First-principles data

RPBE//r²SCAN+rVV10 gives the etch step (*O)(*Si)(*SiF)SiF + HF(g) → (*O)(*Si)SiF2 + *SiHF (HF breaking the Si-Si dimer bond; O inserted in one of its back bonds) on Si(100)-(2×1), with one F on each dimer atom (1.18 nm² cell) (remark: not checked against measurements) a pre-reaction adsorption energy (negative = favorable) of 0.02 eV and an energy of the product state with respect to the non-interacting reactants of -1.28 eV.